DFT results

Within PBE+D3(BJ), NbWS2Se2 (P3m1) (biaxially strained by +1.5% in the (0001) plane) is found to have a lattice strain Δd/d0 of the (0001) planes of -0.429 %.
InAlGaB5N8 (Pm) (biaxially strained by -0.75% in the (001) plane) was studied in PET-OMAD-S (machine-learned potential), where its mean atomic volume equals 8.2 Å^3/atom.
the Ti-Co-Al compound Ti4CoAl7 (Imm2) (biaxially strained by -4.5% in the (001) plane) was studied in GGA-PBE, where its longest Ti bond length in the first coordination shell equals 3.012 Å and its lattice strain Δd/d0 of the (001) planes equals 2.889 %.
Within r²SCAN+D3(BJ), t-Se (uniaxial [11-20] strain of -2.25%) is found to have a calculated energy band gap of 1.04 eV. In experiments on unstrained Se (gray, helical chains, P3121), the band gap is 1.84 eV.